* SiO2 (space group Cc), interstitial Li: r²SCAN with HSE06 band edges unpaired electron number in the q = +1 state 0.00, unpaired electron number in the q = 0 state 1
* Ba2Mg12Sn7 (space group #147), (11-20) surface plane, top layer Mg, then Sn, from the bulk band edges: HSE06 electron affinity χ 3.47 eV
* Zn3WN4 (space group #31), O_N center, Wyckoff position 2a at (0, 0.83, 0.15), chemical potentials set by the host's decomposition phases: r²SCAN with HSE06 band edges formation energy in the +1 charge state with the Fermi level at the valence band maximum -1.76 eV, formation energy in the 0 charge state with the Fermi level at the valence band maximum 1.34 eV, formation energy in the -1 charge state with the Fermi level at the valence band maximum 4.97 eV
* In4(P2S6)3 (space group #14), (100) surface plane, top layer 9 S, then 3 P, from the bulk band edges: r²SCAN+rVV10 electron affinity χ 4.51 eV